Simulation summary

When Mn7SiO12 in I41/acd is calculated with r2SCAN+U, the NN Si–O separation is 1.62 angstrom and the NN Mn–O separation is 1.87 angstrom.
We ran r2SCAN+rVV10 on C4H9CdCl3N2O in P21/c and found that its NN Cd–Cl separation is 2.58 angstrom.
We ran r2SCAN on Cu2MgO4 in R3m and found that its NN Cu–O separation is 1.91 angstrom and its NN Mg–O separation is 1.93 angstrom.
We ran r2SCAN on Ba3(SeO3)2Br2 in C2/c, no. 15 and found that its NN Se–O separation is 1.68 angstrom, its NN Ba–O separation is 2.66 angstrom and its NN Ba–Br separation is 3.30 angstrom.
We ran r2SCAN on Sr3Ga4 in Cmcm, no. 63 and found that its smallest gallium–gallium separation d_min is 2.72 angstrom and its NN Sr–Ga separation is 3.27 angstrom.
When Mg2MnTaO6 in P1, no. 1 is calculated with r2SCAN+U, the NN Mn–O separation is 1.90 angstrom, the NN Ta–O separation is 1.91 angstrom and the NN Mg–O separation is 2.00 angstrom.
We ran r2SCAN+rVV10 on Cs2In2Br5 in Ima2, no. 46 and found that its NN In–Br separation is 2.76 angstrom and its NN Cs–Br separation is 3.73 angstrom.
When RbTlAgCl6 in C2, no. 5 is calculated with r2SCAN+rVV10, the NN Ag–Cl separation is 2.46 angstrom, the NN Tl–Cl separation is 2.51 angstrom and the NN Rb–Cl separation is 3.22 angstrom.
When EuMg2Si2 in I4/mmm, no. 139 is calculated with r2SCAN, the smallest silicon–silicon separation d_min is 2.39 angstrom, the NN Mg–Si separation is 2.72 angstrom and the NN Eu–Si separation is 3.32 angstrom.
We ran r2SCAN on Ca8MgPd2 in C2/m, no. 12 and found that its NN Ca–Pd separation is 3.03 angstrom and its NN Ca–Mg separation is 3.43 angstrom.
When Na2Mn2VTe6 in C2/m, no. 12 is calculated with r2SCAN+rVV10, the NN Mn–Te separation is 2.75 angstrom, the NN V–Te separation is 2.75 angstrom and the NN Na–Te separation is 3.15 angstrom.
When CsBaNp2O7 in P4/mmm, no. 123 is calculated with r2SCAN, the NN Np–O separation is 1.86 angstrom, the NN Ba–O separation is 2.88 angstrom and the NN Cs–O separation is 3.38 angstrom.
We ran r2SCAN+rVV10 on Hg2UCl5 in I4/mmm and found that its NN U–Cl separation is 2.52 angstrom and its smallest mercury–mercury separation d_min is 2.73 angstrom.
We ran r2SCAN on NaHf2(AsO4)3 in R-3c, no. 167 and found that its NN As–O separation is 1.67 angstrom, its NN Hf–O separation is 2.03 angstrom and its NN Na–O separation is 2.49 angstrom.
We ran r2SCAN on Ba2In6Ge3 in P-62m, no. 189 and found that its NN In–Ge separation is 2.81 angstrom and its NN Ba–Ge separation is 3.58 angstrom.
When Cs2KRhI6 in Fm-3m, no. 225 is calculated with r2SCAN+rVV10, the NN Rh–I separation is 2.68 angstrom, the NN K–I separation is 3.26 angstrom and the NN Cs–I separation is 4.21 angstrom.